Calculated properties

ωB97X-D3(BJ) gives gaseous Ga(NCO)⁻ (doublet, anion of: (isocyanato)gallium) a ZPE of 0.328 eV, a smallest harmonic wavenumber of 8 1/cm and a harmonic wavenumber of the highest-frequency mode of 2299 1/cm.